crystal, symmetry, system, theory, remark, result
Sr2ScNbO6, I4/m, under uniaxial strain of -1.5% in the [100] direction, r2SCANh, -, theoretical E_gap 4.34 eV
TlPbI2Br, P4/mmm, -, MACE-MPA-0 (machine-learned potential), -, lowest ω_opt(Γ) (< 0 if imaginary) -37.62 cm^-1
TiWIr3Ni3, Pmm2, -, PET-OMat-S (machine-learned potential), -, volume 13.4 Å^3/atom
Sc6InSnC2, Fm-3m, "+2% strain along the [110] axis, no transverse cell relaxation", MACE-MPA-0 (machine-learned potential), -, ΔE vs. the undeformed cell 4.791 meV per atom; applied uniaxial stress (σ > 0 for tension) 4.032 GPa
Ta3Pt3Ge2Si, P-6, -, GGA-PBEsol, -, density ρ 15.41 g/cm³; mean nearest-neighbor separation 2.491 Å; unit cell dimension a 6.458 Å; unit cell dimension c 3.881 Å; average distance from the Pt site to its 12 nearest neighbors 2.815 Å
ilmenite AgSbO3, R-3, -, GGA-PBEsol, doubtful: the cell is unstable against strain in DFT, C11 201.7 GPa; C12 115.2 GPa; C13 72.94 GPa; C33 104.9 GPa; C44 -9.65 GPa
WMo5, C2/m, +3% biaxial strain parallel to (100), LAK, -, theoretical E_gap 0.00 eV
ordered PtCd0.5Zn0.5, P4/mmm, -, PW91, -, lowest ω_opt(Γ) (< 0 if imaginary) 68.86 cm^-1